Simulation summary

dissociation of adsorbed Si₂H₆ into adsorbed SiH₃SiH₂ and H on Cl-precovered Mo(110) (5.3 Cl atoms per nm²), lateral cell area: 1.12 nm² | r2SCAN+rVV10//rev-vdW-DF2 (remark: the same calculation in rev-vdW-DF2 missed its lab check on clean surfaces' barriers; the layer rearranges into a higher form than its reference, and a lower one may exist; an adsorbate has partly split; an adsorbed state may be short-lived; the top lies below the separated reactants or products) | E_TS − E(separately adsorbed products): -0.04 eV